Ge4NH4Cl, sheet
functional: revPBE
remark: doubtful: it includes the strain energy of another functional's geometry
heat of formation: 0.24 eV/atom

Ta4NbVC2N4 [#156]
functional: MACE-MPA-0 (machine-learned potential)
heat of formation: -0.75 eV/atom

MnRu2Co [#156]
functional: r2SCAN meta-GGA
remark: doubtful: it includes the strain energy of another functional's geometry
heat of formation: 0.20 eV/atom

Pb2ZrSnO6 [#160]
functional: DFT-LDA
heat of formation: -2.31 eV/atom